Calculated properties

formula  case  theory  remark  result
GeO2/Ge(111) interface  O atom (bonded to 2 Ge at 1.72 to 1.79 Å with an angle of 138°; 3.4 Å from the defect's centre; 0.5 Å into the amorphous GeO2 from the interface) at a Ge dangling bond (backed by three Ge) (charge -1; 0.5 Å into the Ge from the interface) in a stack  HSE06 ΔSCF  atoms' shifts narrowly missed their lab check; one small model of the interface  O 1s core-electron binding energy shift (ΔCEBE), zeroed at the interior average of the amorphous GeO2 film without the defect -1.27 eV
a-GaZnO (Ga:Zn = 1:2)  O atom (neighbours Ga at 1.89 Å (which has 4 O), Zn at 1.99 Å (4 O), Zn at 2.00 Å (4 O), Zn at 2.05 Å (4 O); 3.89 Å from the defect) at an O vacancy holding one H (charge +1; as H on metal; the missing O was bonded to 1 Ga and 3 Zn; nearest metals Ga at 1.8 Å, Zn at 2.3 Å, Zn at 2.4 Å, Zn at 2.5 Å and Zn at 3.6 Å)  HSE06 ΔSCF on r²SCAN geometries  not checked against measurements; a learned potential made the glass; without the cell's charged background, about 0.2 eV higher per unit of positive charge  EB(O 1s) − ⟨EB(O 1s, defect-free film)⟩ -0.10 eV
orthorhombic Hf0.5Zr0.5O2(100) slab supported on non-crystalline SiO2  O atom (bonded to 2 Hf at 2.06 to 2.36 Å and 2 Zr at 2.14 to 2.28 Å; 2.4 Å from the defect's centre; 5.4 Å into the orthorhombic Hf0.5Zr0.5O2 from the interface) at an O vacancy (charge +1; spin moment 1 μB; 4.5 Å into the orthorhombic Hf0.5Zr0.5O2 from the interface) in a stack  r²SCAN ΔSCF on HSE06 geometries  atoms' shifts narrowly missed their lab check; one small model of the interface; the alloy is an ordered stand-in; the mean of any spin-split line  O 1s BE shift vs. the same atom without the defect 0.23 eV
amorphous indium gallium zinc oxide with an atomic ratio of In:Ga:Zn = 2:3:1  O atom (of a hydroxyl; neighbours Ga at 2.03 Å (which has 6 O), Zn at 2.12 Å (5 O), In at 2.20 Å (6 O); H at 1.008 Å; 1.01 Å from the defect) at interstitial H (charge -1; as a hydroxyl; nearest metals Zn at 2.3 Å, Zn at 2.4 Å, In at 2.6 Å, Ga at 2.6 Å and Ga at 2.7 Å)  HSE06 ΔSCF on r²SCAN geometries  a learned potential made the glass; metals trap two of the electrons, and in HSE06 such forms are almost never as stable as charge +1; includes a lasting rearrangement of the glass; without the cell's charged background, about 0.2 eV higher per unit of positive charge  EB(O 1s) − ⟨EB(O 1s, defect-free film)⟩ 0.65 eV